DFT results

Compound  Space group  Case  Method  Maximum n-type thermoelectric figure of merit at 900 K (κL scaled from 300 K)
monoclinic ZnBeGe₂N₄  Pc  temperature: 900, bands: hse06, carriers: electrons, doping: 19  derived from AMSET without the carriers' screening of phonons (r2SCAN's bands fitted to HSE06's, with spin-orbit coupling), and from the phonons' Boltzmann equation (r2SCAN)  0.0284